[r²SCAN + transition-state theory with a kT/h prefactor] •Si≡O3 defect near the interface of SiO2 on Si-strained Si0.75Ge0.25(001), 3.6 Å into the amorphous SiO2 from interface 2, total charge 0, reaction: Si-H + NH3 → Si-NH2 + H2 (remark: one path at one site in one model; the products have a lower arrangement; not checked against measurements): log10(k_rev/s⁻¹) with zero-point energy correction at 125 °C = -8.6, log10(k_rev/s⁻¹) with zero-point energy correction at 400 °C = 0.4
[HISS + transition-state theory with a kT/h prefactor] SiO2 on Si(001), Si dangling bond (backed by three Si, a centre of the Pb family) near the interface, 0.9 Å into the Si from interface 1, total charge 0, reaction: Si• + H2 → Si-H + H (remark: one path at one site in one model; the released atom ends up bonded, not free; the products have a lower arrangement; the same calculation in HSE06 missed its lab check): log10(k_rev/s⁻¹) with zero-point energy correction at 125 °C = 7.4, log10(k_rev/s⁻¹) with zero-point energy correction at 400 °C = 9.9
[RPBE + transition-state theory with a kT/h prefactor] •Si≡O3 defect near the interface of SiO2 on Si-strained Si0.5Ge0.5(001), 3.6 Å into the amorphous SiO2 from interface 2, total charge 0, reaction: Si-H + HF → Si-F + H2 (remark: one path at one site in one model; not checked against measurements): log10(k_rev/s⁻¹) with zero-point energy correction at 125 °C = -21.9, log10(k_rev/s⁻¹) with zero-point energy correction at 400 °C = -7.4
[r²SCAN+rVV10 + transition-state theory with a kT/h prefactor] S vacancy near the interface of an amorphous HfO2 layer on a WS2 monolayer, 1.5 Å into the monolayer WS2 from interface 2, total charge +1, reaction: H in the S vacancy → the vacancy + H on a nearby anion (remark: one path at one site in one model; the products have a lower arrangement; not checked against measurements): log10(k_rev/s⁻¹) with zero-point energy correction at 125 °C = -15.8, log10(k_rev/s⁻¹) with zero-point energy correction at 400 °C = -3.9
[HSE06 + transition-state theory with a kT/h prefactor] C dangling bond (three Si back bonds) near the interface of SiO2 with the polar faces of 4H-SiC, 0.8 Å into the 4H-SiC from interface 2, the C face, (000-1), of 4H-SiC against SiO2, total charge +1, reaction: C-H → bare C + H on a nearby anion (remark: one path at one site in one model; the products have a lower arrangement; this method missed its lab check): log10(k_rev/s⁻¹) with zero-point energy correction at 125 °C = 7.6, log10(k_rev/s⁻¹) with zero-point energy correction at 400 °C = 10.0
[HSE06 + transition-state theory with a kT/h prefactor] AsGaIn≡As• defect near the interface of Al2O3 on As-ended In0.5Ga0.5As(001), 1.3 Å into the In0.5Ga0.5As from interface 1, the upper As-terminated (001) face of In0.5Ga0.5As against Al2O3, total charge 0, reaction: As-H → bare As + H on a nearby anion (remark: one path at one site in one model; the products have a lower arrangement; not checked against measurements): log10(k_rev/s⁻¹) with zero-point energy correction at 125 °C = 10.9, log10(k_rev/s⁻¹) with zero-point energy correction at 400 °C = 12.0
[HISS + transition-state theory with a kT/h prefactor] intact O site in the near-interface region of amorphous SiO2 on β-Ga2O3(-201), 0.4 Å into the amorphous SiO2 from interface 1, total charge +1, reaction: O-H → H on another O, sought towards the channel's middle (remark: one path at one site in one model; not checked against measurements): log10(k_rev/s⁻¹) with zero-point energy correction at 125 °C = 7.6, log10(k_rev/s⁻¹) with zero-point energy correction at 400 °C = 10.0
[HISS + transition-state theory with a kT/h prefactor] O vacancy near the interface of an amorphous SiO2 layer on a MoS2 monolayer, 3.2 Å into the amorphous SiO2 from interface 1, total charge +1, reaction: Si-H-Si → Si-Si + H on a nearby anion (remark: one path at one site in one model; the products have a lower arrangement; not checked against measurements): log10(k_rev/s⁻¹) with zero-point energy correction at 125 °C = -10.6, log10(k_rev/s⁻¹) with zero-point energy correction at 400 °C = -0.7
[HSE06 + transition-state theory with a kT/h prefactor] near-interface Si dangling bond backed by three Si, HfSiO4 on Si(001), 0.6 Å into the Si from interface 1, the upper (001) face of Si against HfSiO4, total charge +1, reaction: Si-H + H in a bond of the channel → bare Si + H2 (remark: one path at one site in one model; the H2 is bound to the site; this method missed its lab check): log10(k_rev/s⁻¹) with zero-point energy correction at 125 °C = 7.2, log10(k_rev/s⁻¹) with zero-point energy correction at 400 °C = 9.8
[r²SCAN+rVV10 + transition-state theory with a kT/h prefactor] near-interface Ge dangling bond backed by three Ge, Al2O3 on Ge(001), 0.7 Å into the Ge from interface 1, the upper (001) face of Ge against Al2O3, total charge 0, reaction: Ge-H + H′2 → Ge-H′ + HH′ (remark: one path at one site in one model; an end point may not be fully relaxed; more than one step, with one saddle converged; HSE06 and r2SCAN have different tops; not checked against measurements): log10(k_rev/s⁻¹) with zero-point energy correction at 125 °C = 2.6, log10(k_rev/s⁻¹) with zero-point energy correction at 400 °C = 7.0
[HSE06 + transition-state theory with a kT/h prefactor] a regular Hf-O bond near the interface of HfO2 on GaAs(110), 1.8 Å into the amorphous HfO2 from interface 1, the upper (110) face of GaAs against HfO2, total charge 0, reaction: Hf-O + H2 → Hf-H + H-O (remark: one path at one site in one model; the products have a lower arrangement; not checked against measurements): log10(k_rev/s⁻¹) with zero-point energy correction at 125 °C = 10.5, log10(k_rev/s⁻¹) with zero-point energy correction at 400 °C = 11.7